DFT results

Calculations on Cu2SrSiS4(100) surface (I-42m) (15.3 Å thick) with LDA yield an electron affinity χ of 3.32 eV.